First-principles data

- CaSc2Si2O8 (P-3c1, No. 165), biaxially strained by -1.6% in the (0001) plane: rigid-ion Morse (force field) volume 14.5 Å³/atom
- GaAl3Sb4 (Pmm2, No. 25), at 8 GPa: DFT-LDA volume 20.8 Å³/atom
- Ta3Mo3N4 (P4mm, No. 99), -0.5% uniaxial strain parallel to [110]: DFT (PBE) volume 11.7 Å³/atom
- GaAlBAs3 (P3m1, No. 156): PET-MAD-S 1.6 (machine-learned potential) volume 19.8 Å³/atom
- KScAg4O4 (I-4m2, No. 119), at 10 GPa: DFT (PBEsol) volume 13.5 Å³/atom
- Be2Cd4Se3Te3 (P3m1, No. 156): PET-OMAD-S (machine-learned potential) volume 27.1 Å³/atom
- BaAl2TiO6 (R32, No. 155): SevenNet-l3i5 (machine-learned potential) volume 11.1 Å³/atom
- W3MoSe8 (Imm2, No. 44), biaxially strained by -1.6% in the (010) plane: MACE-MPA-0+D3(BJ) (machine-learned potential) volume 20.1 Å³/atom